Calculated properties

intermetallic TaCu3 (space group No. 187) / TM / density of states within about 0.2 eV of the Fermi level: 0.519 states/eV per atom / mean Fermi velocity: 5.180 10⁵ m/s
molybdenum(III) chloride (space group No. 221) / r²SCAN+SOC / density of states within about 0.2 eV of the Fermi level: 1.135 states/eV per atom